compound, symmetry, system, functional, mean electron mass [electron masses]
GeO₄Si, C2, "biaxially strained by +1.5% in the (001) plane, cell otherwise fixed", PBEsol, 0.65
Mg4Zn3O7, Cm, +1.5% uniaxial strain along [001], PBEsol, 0.28
Sb₂SeTe₂, -, isolated sheet, WC, 0.10
CdO₄Sn₂Zn, Pmm2, -, PBEsol, 0.41
AlBiLa₂O₆, Fm3̄m, -, PBEsol, 0.71
BrCl₃K₄, R3̄m, +3% equibiaxial strain in (0001), PBE+D3, 0.44
BeMg3S3Se, R3m, -, RPBE, 0.25
AgORb, I4/mmm, -1.5% equibiaxial strain in (001), r²SCAN, 0.57